First-principles data

crystal & case & functional & remark & result \\
\hline
amorphous gallium-zinc oxide (1:5 Ga:Zn) & O atom (of a hydroxyl; neighbours Zn at 1.97 Å (which has 4 O), Zn at 2.06 Å (3 O), Zn at 2.36 Å (5 O); H at 0.984 Å; 0.98 Å from the defect) at interstitial H (charge -1; as a hydroxyl; nearest metals Zn at 2.5 Å, Zn at 2.6 Å, Zn at 2.7 Å, Zn at 2.8 Å and Zn at 2.9 Å) & DFT-r2SCAN & such values missed their lab check; a learned potential made the glass; metals trap two of the electrons, and in HSE06 such forms are almost never as stable as charge +1; includes a lasting rearrangement of the glass & electric quadrupole coupling constant C_Q of the O-17 nucleus -5.62 MHz; EFG asymmetry parameter η 0.52 \\
amorphous indium-gallium oxide (1:5 In:Ga) & O atom (bonded to 3 Ga; 2.99 Å from the defect) at an O vacancy (charge +2; the missing O was bonded to 4 Ga; nearest metals Ga at 2.1 Å, Ga at 2.3 Å, Ga at 2.4 Å, Ga at 2.7 Å and Ga at 3.1 Å) & HSE06 on r2SCAN geometries & such values missed their lab check; a learned potential made the glass; includes a lasting rearrangement of the glass & electric quadrupole coupling constant C_Q of the O-17 nucleus 7.26 MHz \\
amorphous gallium-zinc oxide (2:1 Ga:Zn) & O atom (bonded to 3 Ga and 1 Zn; 3.24 Å from the defect) at an O vacancy (charge +2; the missing O was bonded to 2 Ga and 1 Zn; nearest metals Zn at 2.4 Å, Ga at 2.5 Å, Ga at 2.8 Å, Ga at 2.9 Å and Zn at 3.3 Å) & LAK on r2SCAN geometries & such values missed their lab check; a learned potential made the glass & electric quadrupole coupling constant C_Q of the O-17 nucleus 3.86 MHz \\
In$_2$O$_3$ with an amorphous structure & O atom (bonded to 4 In; 3.31 Å from the defect) at interstitial H (charge -1; as a hydroxyl; nearest metals In at 2.5 Å, In at 2.6 Å, In at 2.6 Å, In at 2.7 Å and In at 3.0 Å) & LAK on r2SCAN geometries & such values missed their lab check; a learned potential made the glass; it may ionize in a larger cell; metals trap two of the electrons, and in HSE06 such forms are almost never as stable as charge +1; includes a lasting rearrangement of the glass & electric quadrupole coupling constant C_Q of the O-17 nucleus 2.79 MHz \\
amorphous mixed oxide of indium, gallium and zinc in the atomic proportions 1:3:6 & O atom (bonded to 1 Ga and 3 Zn; 3.12 Å from the defect) at an O vacancy holding one H (charge +1; as H on metal; the missing O was bonded to 4 Zn; nearest metals Zn at 2.0 Å, Zn at 2.0 Å, Zn at 2.9 Å, Zn at 2.9 Å and Zn at 3.3 Å) & HSE06 on r2SCAN geometries & such values missed their lab check; a learned potential made the glass & electric quadrupole coupling constant C_Q of the O-17 nucleus -2.06 MHz \\
amorphous indium-zinc oxide (1:2 In:Zn) & O atom (bonded to 2 In and 2 Zn at 1.97 to 2.20 Å), defect-free, quenched sample 3 & DFT-r2SCAN & such values missed their lab check; a learned potential made the glass & electric quadrupole coupling constant C_Q of the O-17 nucleus 1.64 MHz; EFG asymmetry parameter η 0.74 \\
amorphous In-Ga-Zn oxide (In:Ga:Zn = 1:2:1) & O atom (bonded to 2 Ga and 1 Zn; 3.31 Å from the defect) at an O vacancy (charge 0; the missing O was bonded to 1 In and 2 Ga; nearest metals Ga at 1.4 Å, Ga at 1.5 Å, In at 3.3 Å, In at 3.4 Å and Ga at 3.5 Å) & DFT-r2SCAN & such values missed their lab check; a learned potential made the glass; includes a lasting rearrangement of the glass & electric quadrupole coupling constant C_Q of the O-17 nucleus 4.11 MHz; EFG asymmetry parameter η 0.39 \\
amorphous indium-gallium oxide (1:2 In:Ga) & O atom (bonded to 1 In and 2 Ga; 3.94 Å from the defect) at an O vacancy holding two H (charge 0; as two H on metals; the missing O was bonded to 1 In and 2 Ga; nearest metals Ga at 2.0 Å, Ga at 2.2 Å, In at 2.3 Å, Ga at 2.8 Å and Ga at 3.5 Å) & DFT-r2SCAN & such values missed their lab check; a learned potential made the glass & electric quadrupole coupling constant C_Q of the O-17 nucleus 4.34 MHz; EFG asymmetry parameter η 0.48 \\
amorphous In-Zn oxide (In:Zn = 1:3) & O atom (bonded to 1 In and 3 Zn; to 1 In and 4 Zn without the defect; 2.57 Å from the defect) at an O vacancy (charge +2; the missing O was bonded to 1 In and 4 Zn; nearest metals Zn at 2.0 Å, Zn at 2.1 Å, Zn at 2.3 Å, In at 2.4 Å and Zn at 3.0 Å) & HSE06 on r2SCAN geometries & such values missed their lab check; a learned potential made the glass; includes a lasting rearrangement of the glass & electric quadrupole coupling constant C_Q of the O-17 nucleus -2.92 MHz \\
amorphous In-Zn oxide (In:Zn = 5:1) & O atom (bonded to 4 In; 2.46 Å from the defect) at an O vacancy holding one H (charge +1; as H on metal; the missing O was bonded to 4 In; nearest metals In at 2.0 Å, In at 2.4 Å, In at 2.4 Å, In at 2.9 Å and In at 3.4 Å) & HSE06 on r2SCAN geometries & such values missed their lab check; a learned potential made the glass; the sign means little, as η is near 1 & electric quadrupole coupling constant C_Q of the O-17 nucleus -1.92 MHz \\
amorphous indium-gallium oxide (1:1 In:Ga) & O atom (bonded to 2 In and 1 Ga; 3.27 Å from the defect) at an O vacancy (charge +2; the missing O was bonded to 3 In; nearest metals In at 2.7 Å, In at 2.7 Å, Ga at 2.8 Å, In at 2.9 Å and In at 3.2 Å) & HSE06 on r2SCAN geometries & such values missed their lab check; a learned potential made the glass & electric quadrupole coupling constant C_Q of the O-17 nucleus 5.59 MHz \\
amorphous indium-zinc oxide (2:1 In:Zn) & O atom (bonded to 4 In; 2.57 Å from the defect) at an O vacancy holding two H (charge 0; as two H on metals; the missing O was bonded to 4 In; nearest metals In at 1.9 Å, In at 2.1 Å, In at 2.4 Å, In at 2.6 Å and In at 3.4 Å) & LAK on r2SCAN geometries & such values missed their lab check; a learned potential made the glass & electric quadrupole coupling constant C_Q of the O-17 nucleus 1.80 MHz \\
amorphous indium-gallium oxide (2:1 In:Ga) & O atom (bonded to 3 In and 1 Ga; 2.79 Å from the defect) at an O vacancy with one H 2.8 Å away (charge -1; as H on metal; the missing O was bonded to 2 In and 2 Ga; the metals nearest to the vacant site are In at 1.8 Å, Ga at 1.9 Å, In at 2.2 Å, Ga at 2.5 Å and Ga at 3.6 Å) & HSE06 on r2SCAN geometries & such values missed their lab check; a learned potential made the glass; metals trap two of the electrons, and in HSE06 such forms are almost never as stable as charge +1; includes a lasting rearrangement of the glass & electric quadrupole coupling constant C_Q of the O-17 nucleus -2.80 MHz \\
amorphous gallium-zinc oxide (1:2 Ga:Zn) & O atom (bonded to 1 Ga and 2 Zn; 3.50 Å from the defect) at an O vacancy holding one H (charge -1; as H on metal; the missing O was bonded to 1 Ga and 3 Zn; nearest metals Zn at 1.7 Å, Ga at 1.9 Å, Zn at 1.9 Å, Zn at 2.0 Å and Zn at 3.5 Å) & LAK on r2SCAN geometries & such values missed their lab check; a learned potential made the glass; it may ionize in a larger cell; metals trap two of the electrons, and in HSE06 such forms are almost never as stable as charge +1 & electric quadrupole coupling constant C_Q of the O-17 nucleus 4.08 MHz \\
amorphous indium-gallium oxide (3:1 In:Ga) & O atom (bonded to 2 In and 1 Ga; 2.92 Å from the defect) at an O vacancy holding two H (charge +2; as one H on metal and a hydroxyl; the missing O was bonded to 3 In and 1 Ga; nearest metals Ga at 2.0 Å, In at 2.1 Å, In at 2.2 Å, In at 2.4 Å and In at 3.6 Å) & HSE06 on r2SCAN geometries & such values missed their lab check; a learned potential made the glass & electric quadrupole coupling constant C_Q of the O-17 nucleus 5.10 MHz \\
amorphous mixed oxide of indium, gallium and zinc in the atomic proportions 2:3:1 & O atom (bonded to 1 In and 2 Ga; to 2 In and 2 Ga without the defect; 3.48 Å from the defect) at interstitial H (charge +1; as a hydroxyl; nearest metals Ga at 2.5 Å, In at 2.6 Å, Ga at 2.7 Å, In at 2.9 Å and Ga at 2.9 Å) & HSE06 on r2SCAN geometries & such values missed their lab check; a learned potential made the glass & electric quadrupole coupling constant C_Q of the O-17 nucleus -2.71 MHz \\
amorphous mixed oxide of indium, gallium and zinc in the atomic proportions 1:4:1 & O atom (bonded to 1 In, 2 Ga and 1 Zn; 2.88 Å from the defect) at an O vacancy (charge +2; the missing O was bonded to 1 In, 1 Ga and 1 Zn; nearest metals Zn at 2.2 Å, In at 2.4 Å, Ga at 2.7 Å, Ga at 3.2 Å and Ga at 3.8 Å) & HSE06 on r2SCAN geometries & such values missed their lab check; a learned potential made the glass & electric quadrupole coupling constant C_Q of the O-17 nucleus 3.77 MHz \\
amorphous mixed oxide of indium, gallium and zinc in the atomic proportions 1:1:2 & O atom (bonded to 1 Ga and 2 Zn; 3.75 Å from the defect) at an O vacancy with one H 4.8 Å away (charge -1; as H on metal; the missing O was bonded to 1 In and 2 Zn; the metals nearest to the vacant site are In at 1.4 Å, Zn at 2.0 Å, Zn at 2.5 Å, Zn at 3.1 Å and Zn at 3.3 Å) & HSE06 on r2SCAN geometries & such values missed their lab check; a learned potential made the glass; metals trap two of the electrons, and in HSE06 such forms are almost never as stable as charge +1 & electric quadrupole coupling constant C_Q of the O-17 nucleus 5.14 MHz \\
amorphous Ga-Zn oxide (Ga:Zn = 1:1) & O atom (bonded to 3 Ga at 1.87 to 1.89 Å), defect-free, quenched sample 6 & DFT-r2SCAN & such values missed their lab check; a learned potential made the glass & electric quadrupole coupling constant C_Q of the O-17 nucleus 5.33 MHz; EFG asymmetry parameter η 0.53 \\
amorphous gallium-zinc oxide (5:1 Ga:Zn) & O atom (bonded to 2 Ga and 1 Zn; 2.85 Å from the defect) at an O vacancy (charge +2; the missing O was bonded to 3 Ga; nearest metals Ga at 1.9 Å, Ga at 2.6 Å, Ga at 2.8 Å, Ga at 3.0 Å and Ga at 3.0 Å) & DFT-r2SCAN & such values missed their lab check; a learned potential made the glass; includes a lasting rearrangement of the glass & electric quadrupole coupling constant C_Q of the O-17 nucleus 5.69 MHz; EFG asymmetry parameter η 0.32 \\
amorphous In-Ga-Zn oxide (In:Ga:Zn = 5:1:3) & O atom (bonded to 1 In, 1 Ga and 2 Zn; 2.56 Å from the defect) at an O vacancy holding one H (charge -1; as H on metal; the missing O was bonded to 2 In and 2 Zn; nearest metals In at 1.6 Å, In at 2.0 Å, Zn at 2.1 Å, Zn at 3.2 Å and Zn at 3.5 Å) & HSE06 on r2SCAN geometries & such values missed their lab check; a learned potential made the glass; metals trap two of the electrons, and in HSE06 such forms are almost never as stable as charge +1 & electric quadrupole coupling constant C_Q of the O-17 nucleus 2.33 MHz \\
amorphous mixed oxide of indium, gallium and zinc in the atomic proportions 4:1:1 & O atom (bonded to 1 In, 1 Ga and 1 Zn; 3.41 Å from the defect) at an O vacancy (charge 0; the missing O was bonded to 2 In and 1 Ga; nearest metals Ga at 1.6 Å, In at 1.8 Å, In at 2.5 Å, In at 3.3 Å and In at 3.5 Å) & LAK on r2SCAN geometries & such values missed their lab check; a learned potential made the glass & electric quadrupole coupling constant C_Q of the O-17 nucleus 4.38 MHz \\
amorphous mixed oxide of indium, gallium and zinc in the atomic proportions 3:2:1 & O atom (bonded to 2 In and 2 Ga at 1.92 to 2.30 Å), defect-free, quenched sample 8 & HSE06 on r2SCAN geometries & such values missed their lab check; a learned potential made the glass & electric quadrupole coupling constant C_Q of the O-17 nucleus 3.33 MHz \\
amorphous mixed oxide of indium, gallium and zinc in the atomic proportions 3:1:1 & O atom (neighbours In at 2.09 Å (which has 5 O), In at 2.14 Å (5 O), Zn at 2.21 Å (4 O), In at 2.21 Å (5 O); 2.48 Å from the defect) at an O vacancy with one H 2.9 Å away (charge -1; as H on metal; the missing O was bonded to 2 In, 1 Ga and 1 Zn; the metals nearest to the vacant site are Ga at 1.4 Å, In at 2.0 Å, In at 2.2 Å, Zn at 2.4 Å and Ga at 3.2 Å) & LAK on r2SCAN geometries & such values missed their lab check; a learned potential made the glass; the structure isn't a minimum in HSE06; it may ionize in a larger cell; metals trap two of the electrons, and in HSE06 such forms are almost never as stable as charge +1 & electric quadrupole coupling constant C_Q of the O-17 nucleus 3.05 MHz; EFG asymmetry parameter η 0.60 \\
amorphous mixed oxide of indium, gallium and zinc in the atomic proportions 10:1:1 & O atom (bonded to 3 In at 2.01 to 2.19 Å), defect-free, quenched sample 6 & HSE06 on r2SCAN geometries & such values missed their lab check; a learned potential made the glass & electric quadrupole coupling constant C_Q of the O-17 nucleus -3.84 MHz \\
amorphous mixed oxide of indium, gallium and zinc in the atomic proportions 2:1:2 & O atom (bonded to 2 Ga and 1 Zn; 3.27 Å from the defect) at interstitial H (charge +1; as a hydroxyl; nearest metals In at 2.6 Å, Zn at 2.7 Å, In at 2.7 Å, Ga at 2.7 Å and In at 3.0 Å) & HSE06 on r2SCAN geometries & such values missed their lab check; a learned potential made the glass & electric quadrupole coupling constant C_Q of the O-17 nucleus 5.59 MHz \\
amorphous mixed oxide of indium, gallium and zinc in the atomic proportions 2:1:1 & O atom (bonded to 2 In and 1 Ga; to 2 In, 1 Ga and 1 Zn without the defect; 2.45 Å from the defect) at an O vacancy (charge +2; the missing O was bonded to 1 In, 2 Ga and 1 Zn; nearest metals Ga at 2.1 Å, Ga at 2.3 Å, In at 2.7 Å, Ga at 3.0 Å and Zn at 3.0 Å) & DFT-r2SCAN & such values missed their lab check; a learned potential made the glass; includes a lasting rearrangement of the glass & electric quadrupole coupling constant C_Q of the O-17 nucleus 5.21 MHz; EFG asymmetry parameter η 0.42 \\
amorphous In-Ga-Zn oxide (In:Ga:Zn = 1:1:4) & O atom (bonded to 1 In, 1 Ga and 2 Zn; 3.24 Å from the defect) at an O vacancy (charge +2; the missing O was bonded to 1 In and 3 Zn; nearest metals Zn at 1.8 Å, Zn at 2.0 Å, Zn at 2.2 Å, In at 2.4 Å and Ga at 3.5 Å) & HSE06 on r2SCAN geometries & such values missed their lab check; a learned potential made the glass & electric quadrupole coupling constant C_Q of the O-17 nucleus 2.54 MHz \\
amorphous InGaZnO4 & O atom (bonded to 3 In and 1 Zn; to 2 In and 2 Zn without the defect; 2.92 Å from the defect) at an O vacancy with one H 4.2 Å away (charge -1; as H on metal; the missing O was bonded to 2 In, 1 Ga and 1 Zn; the metals nearest to the vacant site are In at 1.6 Å, In at 2.0 Å, Zn at 2.2 Å, Ga at 3.3 Å and Ga at 3.4 Å) & DFT-r2SCAN & such values missed their lab check; a learned potential made the glass; metals trap two of the electrons, and in HSE06 such forms are almost never as stable as charge +1 & electric quadrupole coupling constant C_Q of the O-17 nucleus -2.37 MHz; EFG asymmetry parameter η 0.57 \\